Simulation summary

## ZnNbSc2(110) surface [#123], 4.3 Å thin film
SevenNet-l3i5 (machine-learned potential) results
surface formation energy: 0.66 J m⁻²

## GaAgCs2Cl6(110) surface [#225], 10.8 Å thin film
PBEsol results
surface formation energy: 0.19 J m⁻²

## Ga2Zn2MgBa(11-20) surface [#164], 6.6 Å thin film
rev-vdW-DF2 results
remark: doubtful: it includes the strain energy of another functional's geometry
surface formation energy: 0.77 J m⁻²

## Al3MoTi2(100) surface [#65], 8.1 Å thin film
PET-OMat-S (machine-learned potential) results
surface formation energy: 1.60 J m⁻²

## AgCo(10-10) surface [#164], 7.0 Å thin film
EAM (force field) results
surface formation energy: 1.10 J m⁻²

## post-perovskite calcium stannate(110) surface, 12.0 Å thin film
PBEsol results
surface formation energy: 1.56 J m⁻²

## Ga2InAs3(100) surface [#5], 18.4 Å thin film
SG4 results
remark: doubtful: it includes the strain energy of another functional's geometry
surface formation energy: 0.58 J m⁻²

## AgPt(0001) surface [#164], 9.5 Å thin film
PET-OMAD-S (machine-learned potential) results
surface formation energy: 1.15 J m⁻²

## GaCu2Ti3(110) surface [#123], 7.9 Å thin film
HSE12s results
remark: doubtful: it includes the strain energy of another functional's geometry
surface formation energy: 1.88 J m⁻²

## PdRhIr(10-10) surface [#164], 9.4 Å thin film
BEEF-vdW results
remark: doubtful: it includes the strain energy of another functional's geometry
surface formation energy: 2.15 J m⁻²

## ZnCaO2(10-10) surface [#152], 11.0 Å thin film
r2SCAN results
surface formation energy: 1.08 J m⁻²

## Al6RhIr5(010) surface [#65], 19.0 Å thin film
r2SCAN+SOC results
surface formation energy: 1.92 J m⁻²

## IrTi2Ge2(100) surface [#128], 6.4 Å thin film
HSE03 results
remark: doubtful: it includes the strain energy of another functional's geometry
surface formation energy: 1.57 J m⁻²

## Co2IrW(110) surface [#63], 9.1 Å thin film
MACE-MPA-0 (machine-learned potential) results
surface formation energy: 2.55 J m⁻²

## TiSe (titanium monoselenide) [#62], (110) surface plane, 9.0 Å thin film
rev-vdW-DF2 results
remark: doubtful: it includes the strain energy of another functional's geometry
surface formation energy: 1.52 J m⁻²

## Ag2Ti(10-11) surface [#191], 8.9 Å thin film
EAM (force field) results
remark: doubtful: the reference from which the result counts may be unsound
surface formation energy: 1.03 J m⁻²